Simulation summary

formula & space group & case & functional & result \\
\hline
LiSbSe2 & Cm & -1.5% biaxial strain in the (001) plane & LDA & maximum distance from Sb to its first-shell neighbors 3.168 Å; (001) out-of-plane strain 0.887 % \\
In2GaSb3 & Cc & -1% biaxial strain in the (010) plane & r2SCAN & maximum distance from Sb to its first-shell neighbors 2.837 Å; (010) out-of-plane strain 0.650 % \\